Simulation summary

Ni2HgK3F9 (P-3m1) by r2SCAN+U shifted to the HSE06 gap → long-wavelength refractive index 1.54, ε_∞ 2.38, refractive index n (λ = 589 nm) 1.56, long-wavelength Δn 0.010, birefringence Δn at 589 nm 0.010, Abbe number V_d 47
Li13P4N10Br3 (Fm-3m) by DFT-r2SCAN → P 3p electron count per atom (filled states) 1.4, mean energy of the filled phosphorus 3p states measured from the valence band edge -5.98 eV, N 2p electron count per atom (filled states) 4.6, mean energy of the filled nitrogen 2p states measured from the valence band edge -2.63 eV, Br 4p electron count per atom (filled states) 5.7, mean energy of the filled bromine 4p states measured from the valence band edge -2.71 eV
Ca2As (I4/mmm) by r2SCAN+rVV10 → modulus of elasticity in shear 35.4 GPa, Young modulus 83.0 GPa, Poisson's ratio 0.17, density 3.19 g/cm³, bulk modulus 40.9 GPa, universal elastic anisotropy (A_U) 0.15
Rh6HfSc5 (Cmmm) by DFT-r2SCAN → imaginary part of the interband dielectric function at 0.5 eV 54, imaginary part of the interband dielectric function at 0.75 eV 34, imaginary part of the interband dielectric function at 1 eV 29, imaginary part of the interband dielectric function at 1.25 eV 22, imaginary part of the interband dielectric function at 1.5 eV 16, imaginary part of the interband dielectric function at 2 eV 10
TaTe4 (P4/ncc) by r2SCAN+rVV10 → density of states at the Fermi level 0.15 per eV per atom
NbCsB2O6 (Pmn21) by DFT-r2SCAN → calculated direct-gap volume deformation potential a_V 3.39 eV, bulk modulus 54.7 GPa
IrY2Si (Amm2) by DFT-r2SCAN → unscreened Drude plasma frequency ħω_p 3.14 eV, unscreened plasma energy (minimum over polarisation directions) 1.90 eV, lowest plasmon frequency 15.09 eV, plasmonic quality factor −ε_1/ε_2 at 633 nm 0.21, solar absorptivity of the opaque material 42 %, fraction of daylight transmitted by a 10-nm-thick film 26 %
U2Th2N7 (Fd-3m) by DFT-r2SCAN → L* 63, CIELAB a* -1, yellowness (b*) -7, chroma C* 7